Simulation summary

compound, symmetry, functional, result
CuNi₄Cr, No. 123, r²SCAN, plasma frequency ωp 3.62 eV; RMS Fermi velocity 2.23 ×10⁵ m/s; product of resistivity and mean free path 10.5 ×10⁻¹⁶ Ω m²; smallest intraband plasma frequency 2.97 eV; largest principal value of ωp 3.90 eV; resistivity × MFP along the best axis 9.17 ×10⁻¹⁶ Ω m²
Y2GeSb, Cmcm, r2SCAN+rVV10, plasma frequency ωp 2.55 eV; RMS Fermi velocity 4.43 ×10⁵ m/s; product of resistivity and mean free path 35.8 ×10⁻¹⁶ Ω m²; smallest intraband plasma frequency 1.68 eV; largest principal value of ωp 3.35 eV; resistivity × MFP along the best axis 19.8 ×10⁻¹⁶ Ω m²
Al₃Co₂La, No. 63, r²SCAN, plasma frequency ωp 1.77 eV; RMS Fermi velocity 2.44 ×10⁵ m/s; product of resistivity and mean free path 42.4 ×10⁻¹⁶ Ω m²; smallest intraband plasma frequency 1.04 eV; largest principal value of ωp 2.42 eV; resistivity × MFP along the best axis 25.2 ×10⁻¹⁶ Ω m²
BeScB₄, No. 55, r²SCAN, plasma frequency ωp 4.74 eV; RMS Fermi velocity 8.48 ×10⁵ m/s; product of resistivity and mean free path 20.0 ×10⁻¹⁶ Ω m²; smallest intraband plasma frequency 3.04 eV; largest principal value of ωp 6.96 eV; resistivity × MFP along the best axis 9.70 ×10⁻¹⁶ Ω m²
GaAu₄Mg₃, No. 123, r²SCAN, plasma frequency ωp 7.54 eV; RMS Fermi velocity 12.3 ×10⁵ m/s; product of resistivity and mean free path 10.8 ×10⁻¹⁶ Ω m²; smallest intraband plasma frequency 7.16 eV; largest principal value of ωp 7.72 eV; resistivity × MFP along the best axis 10.4 ×10⁻¹⁶ Ω m²
Ir₃Ni, No. 187, r²SCAN, plasma frequency ωp 6.14 eV; RMS Fermi velocity 4.08 ×10⁵ m/s; product of resistivity and mean free path 6.80 ×10⁻¹⁶ Ω m²; smallest intraband plasma frequency 4.13 eV; largest principal value of ωp 6.93 eV; resistivity × MFP along the best axis 5.48 ×10⁻¹⁶ Ω m²
FeZnAc₂O₆, No. 12, r2SCAN+U, plasma frequency ωp 2.12 eV; RMS Fermi velocity 4.25 ×10⁵ m/s; product of resistivity and mean free path 49.7 ×10⁻¹⁶ Ω m²; smallest intraband plasma frequency 2.05 eV; largest principal value of ωp 2.22 eV; resistivity × MFP along the best axis 46.6 ×10⁻¹⁶ Ω m²
SnAlZn₂Sr, No. 107, r²SCAN, plasma frequency ωp 4.57 eV; RMS Fermi velocity 8.73 ×10⁵ m/s; product of resistivity and mean free path 21.7 ×10⁻¹⁶ Ω m²; smallest intraband plasma frequency 3.41 eV; largest principal value of ωp 5.05 eV; resistivity × MFP along the best axis 18.6 ×10⁻¹⁶ Ω m²
Ru₃WTa₄, No. 139, r²SCAN, plasma frequency ωp 3.94 eV; RMS Fermi velocity 3.75 ×10⁵ m/s; product of resistivity and mean free path 13.4 ×10⁻¹⁶ Ω m²; smallest intraband plasma frequency 3.10 eV; largest principal value of ωp 4.31 eV; resistivity × MFP along the best axis 11.3 ×10⁻¹⁶ Ω m²
Ag₂CaBa₂, No. 127, r²SCAN, plasma frequency ωp 2.44 eV; RMS Fermi velocity 3.65 ×10⁵ m/s; product of resistivity and mean free path 31.5 ×10⁻¹⁶ Ω m²; smallest intraband plasma frequency 2.34 eV; largest principal value of ωp 2.49 eV; resistivity × MFP along the best axis 30.4 ×10⁻¹⁶ Ω m²
Sc₅P₄O, No. 79, r²SCAN, plasma frequency ωp 3.14 eV; RMS Fermi velocity 5.75 ×10⁵ m/s; product of resistivity and mean free path 29.4 ×10⁻¹⁶ Ω m²; smallest intraband plasma frequency 2.88 eV; largest principal value of ωp 3.61 eV; resistivity × MFP along the best axis 23.1 ×10⁻¹⁶ Ω m²
MgPd6Pt, P4/mmm, r²SCAN, plasma frequency ωp 4.63 eV; RMS Fermi velocity 3.00 ×10⁵ m/s; product of resistivity and mean free path 8.78 ×10⁻¹⁶ Ω m²; smallest intraband plasma frequency 4.60 eV; largest principal value of ωp 4.65 eV; resistivity × MFP along the best axis 8.49 ×10⁻¹⁶ Ω m²
SnSc₆Se₃S₂, No. 12, r²SCAN, plasma frequency ωp 2.60 eV; RMS Fermi velocity 3.61 ×10⁵ m/s; product of resistivity and mean free path 28.3 ×10⁻¹⁶ Ω m²; smallest intraband plasma frequency 1.95 eV; largest principal value of ωp 3.45 eV; resistivity × MFP along the best axis 16.9 ×10⁻¹⁶ Ω m²
AuMo₃N, No. 221, r²SCAN, plasma frequency ωp 5.29 eV; RMS Fermi velocity 4.30 ×10⁵ m/s; product of resistivity and mean free path 8.11 ×10⁻¹⁶ Ω m²
In₆PdGe₂, No. 189, r²SCAN, plasma frequency ωp 5.94 eV; RMS Fermi velocity 8.82 ×10⁵ m/s; product of resistivity and mean free path 12.9 ×10⁻¹⁶ Ω m²; smallest intraband plasma frequency 5.78 eV; largest principal value of ωp 6.23 eV; resistivity × MFP along the best axis 12.4 ×10⁻¹⁶ Ω m²
GaCuPd₁₄, No. 38, r²SCAN, plasma frequency ωp 4.00 eV; RMS Fermi velocity 2.91 ×10⁵ m/s; product of resistivity and mean free path 10.9 ×10⁻¹⁶ Ω m²; smallest intraband plasma frequency 3.08 eV; largest principal value of ωp 4.63 eV; resistivity × MFP along the best axis 8.19 ×10⁻¹⁶ Ω m²
Ag₄MgCa₅, No. 123, r²SCAN, plasma frequency ωp 5.36 eV; RMS Fermi velocity 5.91 ×10⁵ m/s; product of resistivity and mean free path 11.9 ×10⁻¹⁶ Ω m²; smallest intraband plasma frequency 4.86 eV; largest principal value of ωp 5.60 eV; resistivity × MFP along the best axis 11.1 ×10⁻¹⁶ Ω m²
PdCoCuS₄, No. 74, r²SCAN, plasma frequency ωp 0.27 eV; RMS Fermi velocity 1.48 ×10⁵ m/s; smallest intraband plasma frequency 0.25 eV; largest principal value of ωp 0.30 eV; resistivity × MFP along the best axis 969 ×10⁻¹⁶ Ω m²
Ga₃Ir₂Y, No. 63, r²SCAN, plasma frequency ωp 4.47 eV; RMS Fermi velocity 6.35 ×10⁵ m/s; product of resistivity and mean free path 16.4 ×10⁻¹⁶ Ω m²; smallest intraband plasma frequency 3.97 eV; largest principal value of ωp 5.28 eV; resistivity × MFP along the best axis 12.6 ×10⁻¹⁶ Ω m²
Fe₄B₃, No. 62, r²SCAN, plasma frequency ωp 2.73 eV; RMS Fermi velocity 2.46 ×10⁵ m/s; product of resistivity and mean free path 18.1 ×10⁻¹⁶ Ω m²; smallest intraband plasma frequency 1.91 eV; largest principal value of ωp 3.22 eV; resistivity × MFP along the best axis 14.4 ×10⁻¹⁶ Ω m²
Ga₉CoCe₂Ge₂, No. 129, r²SCAN, plasma frequency ωp 2.43 eV; RMS Fermi velocity 2.81 ×10⁵ m/s; product of resistivity and mean free path 26.2 ×10⁻¹⁶ Ω m²; smallest intraband plasma frequency 1.35 eV; largest principal value of ωp 2.81 eV; resistivity × MFP along the best axis 20.0 ×10⁻¹⁶ Ω m²
Zn₅AuNi₂Mg₂, No. 127, r²SCAN, plasma frequency ωp 5.53 eV; RMS Fermi velocity 7.06 ×10⁵ m/s; product of resistivity and mean free path 12.2 ×10⁻¹⁶ Ω m²; smallest intraband plasma frequency 5.18 eV; largest principal value of ωp 6.17 eV; resistivity × MFP along the best axis 11.2 ×10⁻¹⁶ Ω m²
ScGe (scandium monogermanide), No. 141, r²SCAN, plasma frequency ωp 2.95 eV; RMS Fermi velocity 2.87 ×10⁵ m/s; product of resistivity and mean free path 18.0 ×10⁻¹⁶ Ω m²; smallest intraband plasma frequency 2.15 eV; largest principal value of ωp 3.28 eV; resistivity × MFP along the best axis 14.6 ×10⁻¹⁶ Ω m²
Ga₄Ce₃Cl, No. 140, r²SCAN, plasma frequency ωp 2.17 eV; RMS Fermi velocity 3.09 ×10⁵ m/s; product of resistivity and mean free path 36.1 ×10⁻¹⁶ Ω m²; smallest intraband plasma frequency 2.12 eV; largest principal value of ωp 2.25 eV; resistivity × MFP along the best axis 34.3 ×10⁻¹⁶ Ω m²